First-principles data

Sr3B2S6 (C2/c, No. 15), S_i center, defect formation energy minimized over growth conditions; r2SCAN with HSE06 band edges (remark: further charges may be stable); energy of defect formation with the Fermi level at the gap centre 0.90 eV
1T-zirconium disulphide, Nd_Zr center, defect formation energy minimized over growth conditions; r2SCAN+rVV10 with HSE06 band edges; energy of defect formation with the Fermi level at the gap centre 1.79 eV
NdGa3(BO3)4 (R32), Ga vacancy, in the growth that favours it most; r2SCAN with HSE06 band edges; energy of defect formation with the Fermi level at the gap centre 2.23 eV
beta-lithium orthophosphate, O_i center, defect formation energy minimized over growth conditions; r2SCAN with HSE06 band edges; energy of defect formation with the Fermi level at the gap centre 3.59 eV
stibnite diantimony trisulfide (Pnma, No. 62), S_i center, defect formation energy minimized over growth conditions; r2SCAN+rVV10 with HSE06 band edges (remark: further charges may be stable); energy of defect formation with the Fermi level at the gap centre 0.98 eV
Ba5Sb4 (Cmce), Sb vacancy, site 8f at 0 0.11 0.61, in the growth that favours it most; r2SCAN+rVV10 with HSE06 band edges (remark: further charges may be stable); energy of defect formation with the Fermi level at the gap centre 0.69 eV
HgCd3Te4 (P-43m), La on Hg's site, in the growth that favours it most; r2SCAN+rVV10 with HSE06 band edges; energy of defect formation with the Fermi level at the gap centre 1.56 eV
Ba3ZnON2 (P4/mmm, No. 123), C_O center, defect formation energy minimized over growth conditions; r2SCAN with HSE06 band edges (remark: further charges may be stable); energy of defect formation with the Fermi level at the gap centre 4.45 eV
CsNb4Br11 (Pmma, No. 51), O_Br center, Wyckoff 4j, (x, y, z) = (0.09, 0.5, 0.22), defect E_f minimized over growth conditions; r2SCAN+rVV10 with HSE06 band edges; energy of defect formation with the Fermi level at the gap centre 1.06 eV
Cs3ZnH5 (I4/mcm), H vacancy, site 4c at 0 0 0, in equilibrium with the phases into which the crystal would decompose; r2SCAN with HSE06 band edges (remark: further charges may be stable); energy of defect formation with the Fermi level at the gap centre -0.01 eV
Sr2GaNbO6 (I4/m, No. 87), F_O center, Wyckoff position 8h (0.22, 0.28, 0), at the chemical potential limit most favourable to the defect; r2SCAN with HSE06 band edges (remark: further charges may be stable); energy of defect formation with the Fermi level at the gap centre -0.06 eV
KTP-type KSnO(PO4), Ba_K center, 4a site (0.13, 0.78, 0.26), most favorable growth conditions for the defect; r2SCAN with HSE06 band edges (remark: further charges may be stable); energy of defect formation with the Fermi level at the gap centre -0.20 eV